First-principles data

## La-Ni-Pd-Zn compound LaNiPdZn (R3m, No. 160)
r2SCAN results
energy width ΔE of the hyperbolic window: 0.00 eV
average interband ε₂ between 800 and 2500 nm: 36

## Ti-Cu-Al compound TiCu7Al5 (Imm2, No. 44)
r2SCAN results
energy width ΔE of the hyperbolic window: 0.00 eV
average interband ε₂ between 800 and 2500 nm: 45